Computed values

Crystal; Case; Theory; Result
gaseous SbO2F⁺; doublet, cation of: fluorodioxoantimony; ωB97X-D3(BJ); "maximum Hirshfeld spin population ρ_s(O) 0.98; net Hirshfeld spin population at the F site 0.01"
gaseous MnO2F⁺; quartet, rearranged, cation of: fluorodioxomanganese; ωB97X-D3(BJ); "maximum Hirshfeld spin population ρ_s(O) -0.90; net Hirshfeld spin population at the F site 0.19"
gaseous MnO3Cl⁺; doublet, rearranged, cation of: chlorotrioxomanganese; ωB97X-D3(BJ); "maximum Hirshfeld spin population ρ_s(O) 0.62; net Hirshfeld spin population at the Cl site 0.09"